Calculated properties

RuNi3Si8 (Cmmm), biaxially strained by +1% in the (001) plane by MACE-MPA-0 (machine-learned potential) => E_strain 1.380 meV per atom, average in-plane stress (tensile positive) 1.571 GPa
GeTiO4 (P-4m2) by PBEsol (remark: without LO-TO splitting) => highest optical phonon frequency at Γ 727 cm⁻¹
B2 ScAg by PBE (remark: without LO-TO splitting) => highest optical phonon frequency at Γ 158 cm⁻¹
Ga3AlN3As (P3m1) by PET-OMAD-S (machine-learned potential) => ΔH_f -0.39 eV atom⁻¹
NaMnGe2O6 (C2/c) by PBE+U => atomic volume 12.2 Å³ per atom
SbVBr8 (P2), biaxially strained by -3% in the (010) plane by PBE+D3(BJ) => atomic volume 29.5 Å³ per atom
Sr2AuC (Cmcm) by r2SCAN => atomic volume 25.3 Å³ per atom
HfTi2TaO8 (Cmmm) by PBE => maximum site-projected spin moment 0.310 μ_B
InTe (indium(II) telluride), isolated sheet, in-plane ε_xx = ε_yy = +2% by PBE => E_vac − E_CBM 4.32 eV
AlBN2 (P3m1), -4.5% biaxial (0001) strain at constant perpendicular cell length by PBE => E_strain 68.82 meV per atom, average in-plane stress (tensile positive) -31.71 GPa
KScSn2O6 (Amm2) by r2SCAN => ΔH_f -2.20 eV atom⁻¹
Ba2ScNbO6 (Pmm2), biaxially strained by +2.4% in the (010) plane by PBEsol => E_strain 12.37 meV per atom, average in-plane stress (tensile positive) 5.744 GPa
Ta2Cr3NbC6 (Pmmm) by LAK => electronic density of states near the Fermi level (within about 0.4 eV) 0.230 states/eV per atom, spin polarization near E_F 28.70 %, maximum site-projected spin moment 2.589 μ_B
TaMoO4 (P21/c) by PBEsol => ΔH_f -2.36 eV atom⁻¹
Cd2ZnSeTe2 (P3m1), biaxially strained by -0.75% in the (0001) plane by PBE => electron effective mass m* 0.05 m_0
ordered Ge0.9Si0.1 (I-4m2), under +2.4% shear between [001] and [100] by r2SCAN => computed band gap 0.29 eV
Sc5Co2In4 (Pbam) by PBE => atomic volume 20.0 Å³ per atom
GaAlN2 (P3m1) by LDA => computed band gap 3.08 eV
ordered In0.4Ga0.6Sb (Imm2) by r2SCAN => a-axis lattice constant 4.457 Å, length of lattice vector b 22.33 Å, length of lattice vector c 6.289 Å, mass density 5.560 g/cc, mean NN distance 2.689 Å, min. Ga–1NN distance 2.656 Å
HgTe2I (Pmma) by r2SCAN => electronic density of states near the Fermi level (within about 0.2 eV) 0.400 states/eV per atom
ordered InTe0.25Se0.375S0.375 (P3m1) by PET-OMat-S+D3(BJ) (machine-learned potential) => c44 10.94 GPa
Ca3In (Fm-3m), biaxially strained by -0.75% in the (111) plane by CHGNet 0.3.0 (machine-learned potential) => lowest optical phonon frequency at Γ (imaginary shown as negative) 76.79 cm⁻¹
zinc-blende GaP (F-43m), +1.2% biaxial strain in the (001) plane by HSE06@PBE => computed band gap 2.11 eV; vs measured: GaP (F-43m): band gap 2.25 eV (p-type)
ordered Cd0.75Zn0.25Te0.5Se0.5 (Pm), biaxially strained by -1.5% in the (001) plane by Stillinger-Weber (force field) => atomic volume 28.8 Å³ per atom